Simulation summary

Task: estimate the r2SCAN meta-GGA result for the (01-15) facet of Li$_{4}$Ca$_{2}$Si$_{2}$S$_{3}$ [R-3m, no. 166].
Answer: surface energy 0.60 J/m2

Q: What does r²SCAN+rVV10 give for the (120) facet of AlOI [Pca2$_{1}$, no. 29]?
A: The surface energy is 0.24 J/m2.

Task: estimate the r2SCAN meta-GGA result for the (131) surface of Hf2TaC3 [C2/m].
Answer: surface energy 1.76 J/m2

Q: What does r2SCAN meta-GGA give for the (100) surface of CoFeN [P4mm]?
A: The surface energy is 1.72 J/m2.